orthorhombic La3BiAs2 in Immm | DFT-r2SCAN | density of states N(E) averaged over approximately EF ± 0.2 eV: 0.067 states/eV per atom